We ran r²SCAN+rVV10 on Y adatom on a free-standing 1T-PtS2 monolayer containing a single top-layer S vacancy (at the site with the largest binding energy) and found that its height above the mid-plane of the sheet is 0.83 Å, its Bader charge on the Y atom is 1.94 e, its Hirshfeld spin population of Y, N↑ − N↓ is 0.01 μB, its total magnetisation is 1 μB, its minimum Y–Pt separation is 2.62 Å and its minimum Y–S separation is 2.66 Å.
We ran transition-state theory on optB88-vdW//r²SCAN+rVV10 on H2 adsorbed on amorphous SiO2 with 4.1 OH per nm², carrying the product of O-H* + Ru(C6H6)(chd) → O-Ru(C6H6)(chd·H)* (1.45 nm² surface unit cell, gas-phase pressure of 10 Pa) (remark: not checked against measurements; one patch of a glass that a learned potential made; the precursor's own reaction is doubtful; the reference surface relaxed to a lower form; the slab has a lower form) and found that its log10 of the equilibrium fractional coverage by the intact molecule at 250 °C, ignoring reactions is -8.0.
When a free pair of neutral vanadium and nickel atoms (lowest state found, impact parameter b = 0, vs. E_cm) is calculated with scalar-relativistic CCSD(T) (remark: not checked against measurements), the minimum approach distance at an energy of 3000 eV is 0.3544 Å.
When a free-standing (110) film of 8 cation layers cut from monoclinic (P21/c) ZrO2 (with 2 H2O taken up on each face per 39 Å² cell) is calculated with r²SCAN+rVV10 (remark: the same calculation in HSE06 missed its lab check; sensitive to the arrangement of H; the k-mesh can miss a band edge), the ionisation potential from the bulk valence band maximum averaged over the two faces is 5.85 eV.